| Formula | Symmetry | System | Method | Result |
|---|---|---|---|---|
| β-Ga2O3 | No. 12 | N_O–S_O, q = +1, 3-fold coordinated O site, host O–Ga bond lengths 1.84–1.94 Å | DFT-r2SCAN | mean Bader charge per atom for 2 Ga atoms lying 2.3 Å from the defect center 1.85 e; QTAIM charge of a single Ga atom 2.5 Å away from the defect centre 1.95 e; mean Bader charge per atom for 2 Ga atoms lying 2.6 Å from the defect center 1.80 e; mean Bader charge per atom for 4 O atoms lying 2.7 Å from the defect center -1.30 e; QTAIM charge of a single Ga atom 2.7 Å away from the defect centre 1.90 e; mean Bader charge per atom for 2 O atoms lying 3.3 Å from the defect center -1.29 e |
| monoclinic ZrO2 | P21/c | Ga on Zr's site next to Hf on Zr's site, charge -1, atom: Ga with 6 O at 1.92 to 2.24 Å, part of the defect | DFT-r2SCAN | ground-state Bader charge of Ga 1.99 e |
| zinc-blende GaP | F-43m | N on P's site next to S on P's site, charge +1, atom: Ga with 1 N at 2.02 Å, 2 P at 2.37 Å and 1 S at 2.52 Å, 2.0 Å from the defect | DFT-r2SCAN | ground-state Bader charge of Ga 1.04 e; Δq_Bader(Ga) relative to the pristine bulk 0.24 e |
| GaN | - | Cd_Ga–Li_i, defect charge of 0 | DFT-r2SCAN | QTAIM charge of a single Ga atom 3.6 Å away from the defect centre 1.57 e; mean Bader charge per atom for 2 N atoms lying 3.7 Å from the defect center -1.62 e; QTAIM charge of a single Ga atom 4.0 Å away from the defect centre 1.62 e; QTAIM charge of a single Ga atom 4.2 Å away from the defect centre 1.61 e |